gaseous GaCl(OH)2, name: chlorodihydroxogallium by binary-encounter-Bethe (BEB) theory on G0W0 levels//ωB97X-D3(BJ) (remark: not checked against measurements) => total electron-impact ionization cross section at 15 eV 0.937 Å², total electron-impact ionization cross section at 20 eV 3.00 Å², total electron-impact ionization cross section at 30 eV 5.96 Å², total electron-impact ionization cross section at 50 eV 8.75 Å², total electron-impact ionization cross section at 70 eV 9.60 Å², total electron-impact ionization cross section at 100 eV 9.70 Å²
CaF2 (space group Fm-3m), interstitial H, net spin 0 μB at charge +1 and 1 μB at charge 0 by DD-r2SCAN (remark: one charge is never the lowest (negative U); one vibration describes it poorly; from an extrapolated curve; such values missed their lab check) => Huang–Rhys factor in charge state 0, starting from the geometry of charge state +1 170
InP (F-43m) with 6.25% of the In atoms replaced by Ga (1.2×10²¹ cm⁻³), neutral dopant repeated periodically, cell clamped at the dopant-free r2SCAN+rVV10 lattice, SO coupling ignored by HSE06 on r2SCAN geometries (remark: not checked against measurements) => host-band free-carrier count per dopant 0.00, calculated bandgap of the undoped material 1.393 eV, calculated doped-supercell band gap (filled to empty bands, sampled k-points) 1.356 eV
4H-SiC(0001) with one Si–OH bond at every outermost Si atom, band of the Si-O stretch of OH bonded to Si (3 modes per cell) at the reacting site before the step O-H* + SiMe3(NMe2) → O-SiMe3* + HNMe2, supercell cross-section 1.0 nm² by GGA-PBEsol (remark: an idealized termination) => intensity-weighted harmonic frequency ΣI_iω_i/ΣI_i 854 cm^-1
the gas-phase dissociative electron attachment e⁻ + IrCp(CO)(thf) → Ir(CO)(thf)⁻ + Cp, thf: tetrahydrofuran by B2GP-PLYP-D3(BJ)//ωB97X-D3(BJ) (remark: not checked against measurements) => 0 K thermochemical threshold energy 2.14 eV
TiSi(210) slab with one Cu atom substituted at the Si site 0.7 Å below its Si/Ti-terminated surface, setting with a > c > b by rev-vdW-DF2 => z(Cu) − z(top atoms of clean surface) -0.82 Å, deviation of the copper atom from the regular lattice position 0.16 Å, nearest-neighbor Cu–Si distance 2.36 Å, nearest-neighbor Cu–Ti distance 2.53 Å, q_Bader(Cu) -1.02 e, maximum host-atom displacement 0.05 Å
bulk PdCl2 (space group Pnnm), etch reaction PdCl2(s) + DME(g) → PdCl2(DME)(g) (DME = 1,2-dimethoxyethane) by RPBE//r2SCAN+rVV10 (remark: only r2SCAN+rVV10 has a lab check's verdict) => overall reaction energy, normalized per atom removed 0.39 eV
BBr(NH2)2 + NH3 → B(NH2)3 + HBr TS (protolysis, gas phase), singlet pathway by ωB97X-D3(BJ) => breaking boron–bromine bond distance 2.63 Å, Mayer bond order of the breaking B–Br bond 0.57, breaking hydrogen–nitrogen bond distance 1.04 Å, Mayer bond order of the breaking H–N bond 0.86, interatomic distance R(B-N) of the incipient bond 1.59 Å, MBO of the forming B–N bond 0.89
CuAl2 (space group I4/mcm), free-standing 1.1 nm thick (100) film, 11 atomic layers, both faces Al-terminated and cut 1.09 Å above the next Al layer, with 3.5 H atoms/nm² adsorbed in an ordered layer on the top face by PBEsol on rescaled r2SCAN geometries (remark: partly reconstructed from the ideal cut) => DOS at EF per conductor atom 0.364 states/(eV atom)
RhSi (space group Pnma, No. 62), point defect Sn_Si by PBEsol on r2SCAN geometries (remark: not checked against measurements) => Sn impurity formation energy, referenced to bulk Sn and bulk Si 1.57 eV
a-In–Ga–Zn–O with cation ratio In:Ga:Zn = 1:1:2, Zn atom (bonded to 4 O; 3.38 Å from the defect) at an O vacancy (charge 0; the missing O was bonded to 1 In, 1 Ga and 2 Zn; nearest metals Zn at 1.8 Å, In at 1.9 Å, Zn at 1.9 Å, Ga at 2.5 Å and Zn at 3.4 Å) by r²SCAN (remark: not checked against measurements; a learned potential made the glass; with the core hole its sign may differ) => initial-state chemical shift of the Zn 1s binding energy from its mean in the defect-free film 0.27 eV, initial-state Zn 1s core-level binding energy shift relative to the same atom in the defect-free structure 0.13 eV
substitutional nitrogen (N_O) near the interface in an amorphous SiO2-on-InGaZnO4 stack, both layers amorphous, site in the amorphous SiO2 film, 0.3 Å off interface 1, bonds to 1 indium, 1 silicon and 1 zinc by HISS (remark: one site in one model; includes a wider rearrangement of the stack; not converged with the cell's size; the same calculation in HSE06 missed its lab check) => U_eff (q = +2) -1.11 eV, U_eff (q = +1) 0.92 eV, U_eff (q = 0) 0.15 eV
single oxygen vacancy near the interface between (100)-oriented orthorhombic Hf0.5Zr0.5O2 and the amorphous Al2O3 beneath it, site in the amorphous Al2O3 film, 0.1 Å off interface 2, bonds to 2 aluminum, 1 hafnium and 1 zirconium by HSE06 (remark: one site in one model) => total spin moment in charge state +2 0.00 μ_B, shortest Al-Hf distance across the vacancy in charge state +2 3.17 Å
the aqueous conversion of [Mn(C4H4O6)(H2O)4]⁺ (octahedral, quintet, ligand bound by 1 alcohol O and 1 carboxyl O, protonated at alcohol O and carboxyl O) to [Mn(C4H5O6)(OH)(H2O)4]⁺ (octahedral, quintet, ligand bound by 1 carboxyl O, protonated at alcohol O ×2 and carboxyl O), balanced by liquid water; ligand, in any protonation state: L-tartrate by PBE0-D3(BJ)/SMD//B3LYP-D4 with no outer waters (remark: not checked against measurements) => ΔG° at 25 °C 27.6 kJ mol⁻¹
aqueous cleavage of the Si-Si bond of Si(OH)3-SiH2PH2 (a cluster model of phosphorus-doped silicon) by HF, with 3 extra explicit water molecules and 1 M etchant, via an associative route by ωB97M-V/SMD//B3LYP-D4 (remark: this method missed its lab check) => gas-phase electronic energy term in the Gibbs free energy barrier ΔG‡ at 25 °C -0.2 kJ mol⁻¹, implicit-solvent correction to the activation free energy at 25 °C 10.5 kJ mol⁻¹, zero-point energy contribution to the Gibbs free energy of activation at 25 °C 10.6 kJ mol⁻¹, thermal enthalpy contribution to the Gibbs free energy of activation at 25 °C -3.2 kJ mol⁻¹, entropic component of the activation free energy (−TΔS, 25 °C) 58.4 kJ mol⁻¹
near-interface H interstitial in Si2N2O/Si(001), 1.0 Å from interface 1 into the Si, q = +1: bonded to 1 Si, q = -1: bonded to 1 Si by r²SCAN (remark: one site in one model; shallow levels aren't counted; includes a wider rearrangement of the stack) => single stable charge state over the full range of EF in the Si gap 1 e
GeTe (space group R3m, No. 160), polar rhombohedral structure, in hydrostatic tension by r²SCAN (remark: on a k-mesh that may miss the band edges) => calculated band gap at 4.4% mean linear strain 0.52 eV, calculated band gap at 5% mean linear strain 0.47 eV, calculated band gap at 6% mean linear strain 0.36 eV
CH2CHCHN(CH2)CH2_ad → CH2NCH2_ad + CH2CHCH_ad on O-precovered NiSi2(111) (Si-term., 7.8 O_ad/nm²), cell cross-section 1.15 nm^2 by harmonic transition-state theory on RPBE//rev-vdW-DF2 (remark: the surface itself rearranges; the layer rearranges into a lower form than its reference; an adsorbed state may be short-lived; the layer has a lower arrangement that the search missed; counts from the reactant's rearranged layer; the search may have missed a lower arrangement of the layer; may include a further rebuilding of the surface) => log10(k1/s⁻¹), forward step, T = 200 °C -3.6, log10(k1/s⁻¹), forward step, T = 300 °C -0.6, log10(k1/s⁻¹), forward step, T = 400 °C 1.5
wurtzite GaN, Mg_Ga–Mg_Ga complex, global-minimum configuration found for each charge state by HSE06 (remark: the pair may not be bound; not checked against measurements) => transition level ε(2-/1-) measured from the VBM 0.91 eV, pressure coefficient of the (-1/-2) charge transition level with respect to the valence band edge -1 meV/GPa, pressure coefficient of the (-1/-2) transition level relative to the conduction band, as depth below the CBM 39 meV/GPa
undercoordinated C atom with three Si neighbours near the interface of 4H-SiC/SiO2 on the polar faces of the 4H-SiC, 0.8 Å into the 4H-SiC from interface 2, the C face, (000-1), of 4H-SiC against SiO2, total charge 0, reaction: C-H + HCl → C-Cl + H2 by RPBE (remark: one path at one site in one model; an end point may not be fully relaxed; the reactants have a lower arrangement; not checked against measurements) => energy barrier from the initial state to the transition state 5.72 eV
NiCl2(10-14) with an extra NiCl2 formula unit, reaction Ni(NMe2)2* → Ni(NMe2)2(g) at the added Ni atom (originally bonded to 4 Cl), 1.44 nm^2 surface supercell by rev-vdW-DF2//r2SCAN+rVV10 (remark: not checked against measurements; its electronic state is in doubt) => desorption energy of the etching product 1.62 eV
bare Al(111), band of the rock of CH3 bonded to N (the 2nd highest in wavenumber of 4 such; one mode per cell) at the reacting site after the step SiMe3(NMe2) → SiMe3* + NMe2*, 1.1 nm² cell by rev-vdW-DF2 (remark: not checked against measurements; the product may have lower forms) => integrated IR absorption intensity per cell, polarised along the surface normal 1.3 km/mol
the gas-phase dissociative ionization e⁻ + HfI(NMe2) → HfI + NMe2⁺ (rearranged) + 2 e⁻ by CCSD(T)//ωB97X-D3(BJ) (remark: not checked against measurements) => 0 K thermochemical threshold energy 9.98 eV
complex of SiH2(OCH3)2 with AlH2(CH3O) formed when SiH(OCH3)3 and AlH3 exchange ligands in the gas phase, calculated as a singlet by ωB97M-V//ωB97X-D3(BJ) (remark: not checked against measurements) => 298 K enthalpy referenced to the isolated reactants -124.5 kJ mol⁻¹
hydroxylated (-111) facet of m-HfO2 bearing 2.3 terminal and 2.3 bridging OH groups plus 2.3 adsorbed H2O per nm², surface Hf atom (bonded to 8 O; 2.2 Å below the adsorbate-free surface's top heavy atom) beside reacted XeF2 (split into Xe (with no bond to the surface) and 2 × F (on Hf)), surface coverage 0.76 nm⁻² by r2SCAN ΔSCF on r2SCAN+rVV10 geometries (remark: its lab check passed, but had no case like this; its calibration, in a metal, may not carry over; other products may be lower; less sure for a transition metal in a compound) => binding energy Eb of the hafnium 4f7/2 level with respect to the vacuum level of the surface without adsorbates (calibrated to one measured line) 20.96 eV
diamond (C), point defect S_C, N↑ − N↓ equivalent to 0 μB at q = +2 and 1 μB at q = +1 by r²SCAN => ΔQ (+2/+1) 0.91 amu^½ Å, max. atomic displacement, +2/+1 0.15 Å
amorphous Al2O3 on monolayer MoS2, Al atom (bonded to 3 O at 1.68 to 1.81 Å and 1 S at 2.41 Å; bonded to the added S; 2.0 Å into the amorphous Al2O3 from the interface) at S on O's site (charge +2; 0.6 Å into the amorphous Al2O3 from the interface) in a stack by HSE06 ΔSCF on HSE06+D3(BJ) geometries (remark: atoms' shifts narrowly missed their lab check; one small model of the interface; includes a wider rearrangement of the stack; atoms move off their sites; the frozen core made Al's shifts 12% off in test molecules) => Al 2p chemical shift relative to the same atom in the absence of the defect 0.97 eV
wurtzite ZnO with Na on 16.7% of the cation sites and In on 16.7% of the cation sites, stress-free, one quasi-random Zn32Na8In8O48 cell by r2SCAN+rVV10 => ECN of Zn 3.9, d_mean(Zn), bond length 1.969 Å, ECN of Na 4.0, d_mean(Na), bond length 2.213 Å, ECN of In 4.0, d_mean(In), bond length 2.070 Å
IrSi (space group Pnma, No. 62), point defect Co_Ir by RPBE on r2SCAN geometries (remark: not checked against measurements) => Co impurity formation energy, referenced to bulk Co and bulk Ir 0.42 eV
Al3Ta (space group I4/mmm, No. 139), D0₂₂, shear on (001) in the [010] direction under P = 8 GPa, remaining stresses relaxed, stress and strain relative to the hydrostatic reference by r²SCAN (remark: past the first instability in r2SCAN) => strain perpendicular to the slip plane at a shear strain of 24.5% 4.6 %, strain perpendicular to the slip plane at a shear strain of 28% 5.7 %, strain perpendicular to the slip plane at a shear strain of 31.5% 6.9 %
wurtzite ZnO (space group P63mc), Ag on Zn's site next to a vacancy of O, in its lowest form at each charge by HSE06 (remark: not checked against measurements) => lowest eigenvalue of the elastic dipole tensor in charge state +1, with the Fermi level at the VBM (positive for lattice expansion) 10.3 eV, elastic dipole tensor, middle principal component, q = +1, EF at VBM, positive if the defect expands the lattice 12.4 eV, P1 in the +1 charge state for EF = Ev (elastic dipole principal values ordered P1 ≥ P2 ≥ P3, positive for dilatation of the crystal) 13.1 eV
A-type La2O3, Y_La–Y_La complex, global-minimum configuration found for each charge state by r²SCAN (remark: its two charges lie on unlike sites or axes; one charge would lose its carrier to a band; not checked against measurements) => transition level ε(1-/0) measured from the VBM 4.37 eV, pressure coefficient of the (0/-1) charge transition level with respect to the valence band edge 12 meV/GPa, pressure coefficient of the (0/-1) transition level relative to the conduction band, as depth below the CBM -10 meV/GPa